DFT results

With HSE06 on r2SCAN geometries, we obtain for an O atom (bonded to 1 Ga and 2 Zn; 3.85 Å from the defect) at interstitial H (charge -1; as a hydroxyl; nearest metals Zn at 2.4 Å, Zn at 2.4 Å, Ga at 2.6 Å, In at 2.9 Å and In at 3.5 Å) in low-density a-InGaZnO4 model with ρ = 5.24 g·cm⁻³ (remark: such values missed their lab check; a learned potential made the glass; it may ionize in a larger cell; metals trap two of the electrons, and in HSE06 such forms are almost never as stable as charge +1) a ¹⁷O QCC (C_Q) of 5.44 MHz.